## SnGe2Te3 in P3m1
r2SCAN+rVV10 results
remark: without LO-TO splitting
top zone-centre optical mode: 173 cm⁻¹

## Cs₄Na₃Ac₇O₁₄ in R3̄m
DFT-r2SCAN results
remark: without LO-TO splitting
top zone-centre optical mode: 412 cm⁻¹

## Ba₃Hf₃O₆(BO₃)₂ in P6̄2m
DFT-r2SCAN results
remark: without LO-TO splitting
top zone-centre optical mode: 1338 cm⁻¹

## KIn(OH)4 in C2
DFT-r2SCAN results
remark: without LO-TO splitting
top zone-centre optical mode: 3715 cm⁻¹